Calculated properties

dissociation of adsorbed CF₃C(O)₂CC(CF₃)O into adsorbed CF₃C(O)CC(CF₃)O and O on Rh(100) | harmonic transition-state theory on r2SCAN+rVV10//rev-vdW-DF2 (remark: the same calculation in rev-vdW-DF2 missed its lab check on barriers) | log10 of the forward rate constant in s⁻¹ (200 °C): 10.6 | log10 of the forward rate constant in s⁻¹ (300 °C): 11.1 | log10 of the forward rate constant in s⁻¹ (400 °C): 11.5 | log10 of the backward rate constant in s⁻¹ (300 °C, per site at unit coverages): 1.1
SiH₃N(CH₃)₂ adsorbed on Si-terminated MnP-structured RhSi(011) (b < a < c) precovered with 10.1 F nm⁻², 1.58 nm² cell | optB88-vdW//rev-vdW-DF2 (remark: the same calculation in rev-vdW-DF2 missed its lab check on clean surfaces; the surface itself rearranges; the layer rearranges into a lower form than its reference; it may split as it lands; an adsorbed state may be short-lived; the layer has a lower arrangement that the search missed; may include a further rebuilding of the surface; it binds differently on the clean surface) | change in adsorption energy from the clean surface (positive if weaker): 0.65 eV
amorphous In-Ga-Zn oxide (In:Ga:Zn = 3:2:1), O atom (neighbours Ga at 1.88 Å (which has 4 O), Ga at 1.95 Å (3 O), Zn at 2.01 Å (5 O), In at 2.32 Å (5 O); 2.52 Å from the defect) at an O vacancy (charge 0; the missing O was bonded to 2 In, 1 Ga and 1 Zn; nearest metals Zn at 1.5 Å, Ga at 1.7 Å, In at 2.2 Å, In at 2.7 Å and In at 3.2 Å) | HSE06 ΔSCF on r2SCAN geometries (remark: not checked against measurements; a learned potential made the glass) | core-level O 1s binding-energy shift (relative to its element's mean in the defect-free film): 0.15 eV
α-GaN, Be–F complex (Be_Ga–Fᵢ), in its lowest form at each charge | DD-r2SCAN (remark: the pair may not be bound; not checked against measurements) | transition level above valence band (-1/-2): 2.49 eV | pressure coefficient of the transition level's height above the valence band (-1/-2): 8 meV/GPa | pressure coefficient of the transition level's depth below the conduction band (-1/-2): 30 meV/GPa
F-decorated As vacancy near the Al₂O₃ interface on the Ga-terminated GaAs(001) surface, 1.7 Å into the GaAs from interface 1, the upper cation-terminated (001) face of GaAs against Al2O3 | DFT-HSE06 (remark: one site in one model; one charge is only metastable; includes a wider rearrangement of the stack; its depth differs with its charge; this method missed its lab check) | transition level above valence band of GaAs (+1/0): -0.27 eV | transition level above valence band of GaAs (0/-1): 1.63 eV
amorphous HfO2 on amorphous In3GaZn2O8, Hf atom (bonded to 7 O at 2.05 to 2.63 Å; 3.5 Å from the defect's centre; 2.4 Å into the amorphous HfO2 from the interface) at an O vacancy (charge +2; 0.4 Å into the amorphous HfO2 from the interface) in a stack | PBEsol ΔSCF on HSE06 geometries (remark: atoms' shifts narrowly missed their lab check; one small model of the interface; includes a wider rearrangement of the stack; atoms move off their sites; the frozen core made Hf's shifts 21% too large in test molecules) | core-level Hf 4f binding-energy shift (relative to the mean line inside the amorphous HfO2 without the defect): 0.64 eV | initial-state part of the Hf 4f shift (relative to the mean line inside the amorphous HfO2 without the defect): 0.70 eV | final-state (screening) part of the Hf 4f shift (relative to the mean line inside the amorphous HfO2 without the defect): -0.06 eV
(101)-oriented alpha-cristobalite SiO₂ with 4.9 Q3 Si-OH surface sites per nm², band of the torsion of OH bonded to Si (mixed with the rock of CH3 bonded to N; one mode per cell) at the reacting site after the step Hf-O-H* + Zr(NMe2)4 → Hf-O-Zr(NMe2)3* + HNMe2 (earlier: HfCl4 binds at O-H and loses Cl as HCl, then H2O replaces the grafted group's Cl with OH, releasing HCl (three times)), 1.6 nm² cell | r2SCAN+rVV10 (remark: the product may have lower forms) | share of the named motion in the band: 53 %
cubic GaAs (F-43m, No. 216), O interstitial at the As core of the perfect 60° dislocation, Burgers vector 1/2⟨110⟩, line along ⟨110⟩, glide plane (111), core structure: glide set, with a 5/7 ring and a single period, one defect per 16.0 Å of line | dielectric-dependent r2SCAN hybrid on r2SCAN geometries (remark: the same calculation in r2SCAN missed its lab check in Si) | binding energy to the dislocation (positive if they attract, charge 0): 1.09 eV
h-BN, O–vacancy complex (O_N–V_B), at the measured lattice, charge -1, spin 1/2, about C2v symmetry, nucleus: B with 3 N at 1.40 to 1.49 Å, 1.4 Å from the atom with the most spin, mean of 2 alike | r2SCAN on HSE06 geometries (remark: in a test radical the isotropic part was over 25% off the all-electron value) | isotropic ¹¹B hyperfine coupling a: 6.17 MHz | axial ¹¹B hyperfine coupling b (A∥ = a + 2b): 5.25 MHz
formation of neutral [Au(C₃H₂O₄)(OH)(H₂O)] plus H₂O and H⁺ from the [Au(C₃H₃O₄)(OH)(H₂O)₂]⁺ cation in water, ligand, in any protonation state: malonate | PBE0-D3(BJ)/SMD//B3LYP-D4 with 12 explicit outer waters (remark: the same calculation in ωB97M-V/SMD missed its lab check; the method's mean absolute error on like measurements is 2.2 log units) | pKa at 25 °C: -0.3
AlN(10-10) with one NH₂ adsorbed at each top-layer Al site and one H at each top-layer N site, Al atom (bonded to 2 C and Cl, and to N of the surface) of intact adsorbed AlMe2Cl, coverage 1.08 per nm² | HSE06 ΔSCF on r2SCAN+rVV10 geometries (remark: its lab check passed, but had no case like this; its calibration, in a metal, may not carry over) | core-level Al 2p3/2 binding energy (from the vacuum level of the adsorbate-free surface, calibrated to one measured line): 77.29 eV
4H-SiC, Be–Ti complex (Be_Si–Ti_Si), 4H polytype, charge 0, spin 1, on the hexagonal site of Si and the quasi-cubic site of Si, about Cs symmetry | PBEsol on HSE06 geometries | net spin on all the Be atoms: 0.09 electrons | net spin on all the C atoms: 1.67 electrons | net spin on all the Si atoms: 0.14 electrons | net spin on all the Ti atoms: 0.10 electrons
fluorinated β-Ga2O3(010), with 11.6 F per nm², ligand transfer F* + Hhfac → hfac* + HF, which hands hfac to a top Ga atom (originally bonded to 3 F and 2 O), 1.37 nm² cell | rev-vdW-DF2//r2SCAN+rVV10 (remark: r2SCAN+rVV10 missed its lab check on barriers; a lower path may exist; a more strongly bound state lies off this path; the surface is metastable, as it has a lower form) | overall barrier (largest rise from any state to a later one, desorption included): 0.84 eV
In-Ga-O in the amorphous phase (In:Ga at. ratio 1:1), In atom (bonded to 6 O at 2.09 to 2.24 Å), defect-free, quenched sample 5 | r2SCAN with semicore states (remark: such values missed their lab check, which had only other elements; a learned potential made the glass) | quadrupole coupling C_Q of ¹¹⁵In: -181 MHz
α-Al₂O₃, La–O complex (La_Al–Oᵢ), charge -1, spin 1/2, about C1 symmetry, nucleus: La with 10 O at 2.16 to 2.97 Å, part of the defect, 2.44 Å from the atom with the most spin | r2SCAN on HSE06 geometries (remark: this charge is never the stable one) | net spin on the atom (in its Voronoi cell): 0.005 electrons
CH3 adsorbed on Al-terminated γ-TiAl(110) precovered with 4.4 N(CH3)2 per nm², 1.37 nm² cell | rev-vdW-DF2 (remark: this method missed its lab check on clean surfaces) | adsorption energy (negative if bound): -1.71 eV | change in adsorption energy from the clean surface (positive if weaker): 0.16 eV